BaLa$_{2}$Rh$_{3}$Si$_{3}$ (Pmmn) by r²SCAN+rVV10 → density 6.72 g/cm³, energy above competing phases 64 meV/atom, cohesive energy 5.65 eV/atom, states at Fermi level 0.49 per eV per atom
LiAgO (I4/mmm) by DFT-r2SCAN → density 5.49 g/cm³, energy above competing phases -6 meV/atom, cohesive energy 3.55 eV/atom